anatase titanium dioxide, oxygen monovacancy adjacent to substitutional yttrium on the titanium site (V_O–Y_Ti)
functional: HSE06
remark: Y_Ti–v_O(+1) is lower with its parts further apart
net magnetic moment of the defect with charge +1: 0 μ_B

In2Te3 in I41md, Zn on In's site
functional: r²SCAN+rVV10 with HSE06 band edges
remark: further charges may be stable
emission FWHM at 300 K for electron capture in charge state 0: 0.35 eV

orthorhombic SrSnO3 (strontium stannate) in #63, substitutional aluminum on the tin site (Al_Sn)
functional: r²SCAN with HSE06 band edges
remark: further charges may be stable
unpaired-electron count n_unp at a net charge of +2: 1
unpaired-electron count n_unp at a net charge of 0: 1
unpaired-electron count n_unp at a net charge of -1: 0.00

CuNbO3 in C2/m, Nb vacancy, site 4h at 0 0.2 0.5
functional: r²SCAN with HSE06 band edges
(−4/−5) defect level above the top of the valence band: 1.58 eV
(−4/−5) defect level below the bottom of the conduction band: 0.62 eV

cubic HgCd3Te4 in #215, hydrogen in an interstitial position (H_i)
functional: DD-RSH-CAM
remark: further charges may be stable
(+1/−1) defect level above the top of the valence band: 1.35 eV
(+1/−1) defect level below the bottom of the conduction band: 0.09 eV

tetragonal La5AgZn4(105) surface in #123, La5AgZn4-terminated, with La5AgZn4 beneath
functional: r2SCAN
WF: 3.11 eV

tetragonal LaRh2Si2N(103) surface in #139, terminated by half a layer of N, with Rh beneath
functional: r2SCAN
mean tensile surface stress (τ_11 + τ_22)/2: 0.1 N/m

orthorhombic Cd2SiAs4 in #62, arsenic monovacancy (V_As), site 4c at 0.1 0.25 0.96, in the growth that favours it most
functional: r²SCAN with HSE06 band edges
remark: further charges may be stable
defect formation energy of the +1 charge state for E_F at the valence band edge: 2.14 eV
defect formation energy of the 0 charge state for E_F at the valence band edge: 2.24 eV
defect formation energy of the -1 charge state for E_F at the valence band edge: 2.49 eV
defect formation energy of the -2 charge state for E_F at the valence band edge: 2.98 eV
defect formation energy of the -3 charge state for E_F at the valence band edge: 3.69 eV

K2Sn(NH2)6 in R-3, (10-11) surface, ending in H over NH2
functional: r2SCAN
surface energy: 0.11 J/m²

monoclinic CrPSe3S(111) surface in #12, Se-terminated, with CrS beneath, from the bulk band edges
functional: HSE06
E_vac − E_CBM: 4.61 eV

tetragonal Sc2Ni2Sn(100) surface in #127, Sc-terminated, with Ni beneath
functional: r2SCAN
WF: 3.32 eV

orthorhombic VSe5(010) surface in #63, terminated by 2 Se, with Se beneath
functional: r²SCAN+rVV10
shift of the outer Se atoms toward the vacuum, relative to the slab midplane: 0.00 Å

monoclinic Ba3SnP3(100) surface in #14, Ba-terminated, with SnP beneath
functional: r²SCAN+rVV10
shift of the outer Ba atoms toward the vacuum, relative to the slab midplane: -0.39 Å

Rb2Ni(H2P2O7)2·2H2O in P-1, (100) surface, ending in O over H
functional: r²SCAN+U
occupied surface-state energy referenced to the valence band top: 0.19 eV
mean tensile surface stress (τ_11 + τ_22)/2: 0.0 N/m

CrB in Cmcm, (001) surface, ending in CrB over CrB
functional: r2SCAN
shift of the outer B atoms toward the vacuum, relative to the slab midplane: -0.01 Å
shift of the outer Cr atoms toward the vacuum, relative to the slab midplane: 0.05 Å

tetragonal AgCd2AlTe4 in #121, substitutional indium on the cadmium site (In_Cd)
functional: HSE06
remark: further charges may be stable
(+1/−1) defect level above the top of the valence band: 1.70 eV
(+1/−1) defect level below the bottom of the conduction band: 0.13 eV